Compound  Symmetry  Theory  Hyperbolic window width [eV]  Mean interband ε″ (800–2500 nm)
SrGa  Cmcm  DFT-r2SCAN  0.00  17
MgAg2Zn9  R-3m  DFT-r2SCAN  0.00  52
MgNi$_{4}$Zn$_{8}$  I4/mmm  DFT-r2SCAN  0.00  14
Y$_{3}$Ru$_{2}$Hg  P4/mmm  DFT-r2SCAN  0.00  23
LaMgPt$_{2}$Ga$_{2}$  P-3m1  DFT-r2SCAN  0.00  27
Hf$_{2}$MnRu  P4/mmm  DFT-r2SCAN  0.00  45
MgAg6Al  P-6m2  DFT-r2SCAN  0.00  38
SrLa$_{2}$Ag$_{3}$  P4/mmm  DFT-r2SCAN  0.00  26